r²SCAN+rVV10 with HSE06 band edges predicts that F-43m ZnS(110) on F-43m GaSb(110) has a valence band offset E_v(ZnS) − E_v(GaSb) of -1.84 eV and a conduction band offset E_c(ZnS) − E_c(GaSb) of 0.95 eV. r²SCAN+rVV10 with HSE06 band edges gives a cubic Cs₂TeCl₆(110)/cubic PbSe(110) heterostructure a valence band offset E_v(Cs₂TeCl₆) − E_v(PbSe) of -2.15 eV. r²SCAN+rVV10 with HSE06 band edges predicts that a chalcopyrite AgAlTe₂(101)/hexagonal Sr₃GaN₃(10-11) heterostructure has a valence band offset E_v(AgAlTe₂) − E_v(Sr₃GaN₃) of -0.03 eV and a conduction band offset E_c(AgAlTe₂) − E_c(Sr₃GaN₃) of 0.51 eV. r²SCAN+rVV10 with HSE06 band edges predicts that Pnma LaScO3(001) on Fm-3m SrF2(110) has a valence band offset E_v(LaScO₃) − E_v(SrF₂) of 3.00 eV and a conduction band offset E_c(LaScO₃) − E_c(SrF₂) of -0.24 eV. r²SCAN+rVV10 with HSE06 band edges predicts that a trigonal SnS₂(0001)/cubic SrO(100) heterostructure has a valence band offset E_v(SnS₂) − E_v(SrO) of -1.25 eV and a conduction band offset E_c(SnS₂) − E_c(SrO) of -3.75 eV. r²SCAN+rVV10 with HSE06 band edges predicts that Pnma GeSe(100) on R3m ZrCl2(0001) has a valence band offset E_v(GeSe) − E_v(ZrCl₂) of -0.42 eV and a conduction band offset E_c(GeSe) − E_c(ZrCl₂) of -0.46 eV. r²SCAN+rVV10 with HSE06 band edges predicts that an InSe(0001) (P6₃/mmc)/orthorhombic Sc₂Te₃(001) heterostructure has a valence band offset E_v(InSe) − E_v(Sc₂Te₃) of -1.26 eV and a conduction band offset E_c(InSe) − E_c(Sc₂Te₃) of -0.47 eV. r²SCAN+rVV10 with HSE06 band edges gives I41/amd ScVO4(110) on Fm-3m PbS(100) a valence band offset E_v(ScVO₄) − E_v(PbS) of -3.93 eV. r²SCAN+rVV10 with HSE06 band edges gives a half-Heusler YNiSb(110)/tetragonal BaSrTi₂O₆(100) [perovskite (110)] heterostructure a valence band offset E_v(YNiSb) − E_v(BaSrTi₂O₆) of 3.10 eV and a conduction band offset E_c(YNiSb) − E_c(BaSrTi₂O₆) of 0.19 eV. r²SCAN+rVV10 with dielectric-dependent hybrid r²SCAN band edges predicts that a tetragonal CuGaTe₂(103)/tetragonal CuInSe₂(103) heterostructure, fit 2 (remark: not checked against measurements) has a valence band offset E_v(CuGaTe₂) − E_v(CuInSe₂) of 0.52 eV and a conduction band offset E_c(CuGaTe₂) − E_c(CuInSe₂) of 0.88 eV. r²SCAN+rVV10 with HSE06 band edges predicts that R-3m RbTbSe2(10-14) on R-3m KHoS2(10-11) (remark: 4f levels left out) has a valence band offset E_v(RbTbSe₂) − E_v(KHoS₂) of 0.59 eV and a conduction band offset E_c(RbTbSe₂) − E_c(KHoS₂) of -0.05 eV. r²SCAN+rVV10 with HSE06 band edges predicts that I4/mmm Sr2ZnN2(001) on I-43m Ca4Al6O13(100) has a valence band offset E_v(Sr₂ZnN₂) − E_v(Ca₄Al₆O₁₃) of 3.78 eV and a conduction band offset E_c(Sr₂ZnN₂) − E_c(Ca₄Al₆O₁₃) of -0.20 eV. r²SCAN+rVV10 with HSE06 band edges predicts that Pm-3m ScF3(110) on I4/mmm Na2HgO2(110) has a valence band offset E_v(ScF₃) − E_v(Na₂HgO₂) of -3.43 eV and a conduction band offset E_c(ScF₃) − E_c(Na₂HgO₂) of 2.58 eV. r²SCAN+rVV10 with HSE06 band edges predicts that an orthorhombic BaCO₃(001)/cuprite Cu₂O(111) heterostructure has a valence band offset E_v(BaCO₃) − E_v(Cu₂O) of -2.54 eV and a conduction band offset E_c(BaCO₃) − E_c(Cu₂O) of 1.78 eV. r²SCAN+rVV10 with HSE06 band edges predicts that a cubic Ca₃SnO(110)/cubic ZnS(110) heterostructure has a valence band offset E_v(Ca₃SnO) − E_v(ZnS) of 2.46 eV and a conduction band offset E_c(Ca₃SnO) − E_c(ZnS) of -0.70 eV. r²SCAN+rVV10 with HSE06 band edges gives an ε-GaSe(0001)/tetragonal SnO₂(100) heterostructure a valence band offset E_v(GaSe) − E_v(SnO₂) of 3.04 eV and a conduction band offset E_c(GaSe) − E_c(SnO₂) of 1.96 eV. r²SCAN+rVV10 with HSE06 band edges gives a rhombohedral Cs₂O(0001)/cubic CsCl(110) heterostructure a valence band offset E_v(Cs₂O) − E_v(CsCl) of 4.45 eV and a conduction band offset E_c(Cs₂O) − E_c(CsCl) of 0.13 eV. Experimentally, the interface of ZnSe with CdTe has a valence band offset of 0.2 eV (in size, (100) face, ZnSe on CdTe(100), photoemission) and a conduction band offset of 0.96 eV (in size, (100) face, ZnSe on CdTe(100), photoemission). r²SCAN+rVV10 with HSE06 band edges gives a cubic ZnSe(110)/cubic CdTe(110) heterostructure a valence band offset E_v(ZnSe) − E_v(CdTe) of -0.47 eV and a conduction band offset E_c(ZnSe) − E_c(CdTe) of 0.58 eV. r²SCAN+rVV10 with dielectric-dependent hybrid r²SCAN band edges gives a chalcopyrite MgGeP₂(001)/zinc-blende BeTe(100) heterostructure, fit 2 (remark: not checked against measurements) a valence band offset E_v(MgGeP₂) − E_v(BeTe) of -0.70 eV and a conduction band offset E_c(MgGeP₂) − E_c(BeTe) of -1.16 eV. r²SCAN+rVV10 with HSE06 band edges gives a tetragonal AlInP₂(100) [zincblende (110)]/InSe(0001) (P6₃/mmc) heterostructure a valence band offset E_v(AlInP₂) − E_v(InSe) of -0.07 eV and a conduction band offset E_c(AlInP₂) − E_c(InSe) of 1.00 eV. r²SCAN+rVV10 with HSE06 band edges predicts that Cmcm Ta3N5(001) on P-3m1 ZrSe2(0001) has a valence band offset E_v(Ta₃N₅) − E_v(ZrSe₂) of 0.27 eV and a conduction band offset E_c(Ta₃N₅) − E_c(ZrSe₂) of 1.66 eV. r²SCAN+rVV10 with HSE06 band edges predicts that a monoclinic CuNbO₃(110)/tetragonal HgCdTe₂(001) [zincblende (100)] heterostructure has a valence band offset E_v(CuNbO₃) − E_v(HgCdTe₂) of -1.39 eV and a conduction band offset E_c(CuNbO₃) − E_c(HgCdTe₂) of 0.42 eV. r²SCAN+rVV10 with HSE06 band edges predicts that a rhombohedral Al₄C₃(0001)/trigonal Ge₂Sb₂Te₅(0001) heterostructure has a valence band offset E_v(Al₄C₃) − E_v(Ge₂Sb₂Te₅) of 0.02 eV and a conduction band offset E_c(Al₄C₃) − E_c(Ge₂Sb₂Te₅) of 1.83 eV. r²SCAN+rVV10 with HSE06 band edges predicts that an orthorhombic YAlO₃(100)/rock-salt TbN(100) heterostructure (remark: 4f levels left out) has a valence band offset E_v(YAlO₃) − E_v(TbN) of -3.67 eV and a conduction band offset E_c(YAlO₃) − E_c(TbN) of 2.96 eV.